rev-vdW-DF2 predicts that a single Bi adatom on bare tetragonal W2N(001), of the β-Mo2N type (remark: the same calculation in r2SCAN+rVV10 missed its lab check on metal adatoms; the surface is metastable, as it has a lower form) has an E_ad, free-atom reference (negative for exothermic adsorption) of -4.600 eV.
RPBE//rev-vdW-DF2 predicts that the surface reaction HfI3_ads → HfI2_ads + I_ads on HfN(100), Hf/N termination has a forward barrier E_a,fwd, referenced to the adsorbed reactant of 0.22 eV.